Computed values

wurtzite-derived Zn₃WN₄ by LDA -> ΔEf -0.49 eV/atom
tetragonal AgIn₂AsS₂ (I4̄m2, no. 119) by r2SCAN+rVV10 -> ΔEf -0.46 eV/atom
InAlTe3 (Cc) by r2SCAN+rVV10 -> ΔEf -0.47 eV/atom
AlB2-type TiB2 (P6/mmm) by GGA-PBEsol -> ΔEf -1.12 eV/atom; vs measured: formation enthalpy -323.8 kJ/mol, or -1.119 eV/atom (298 K)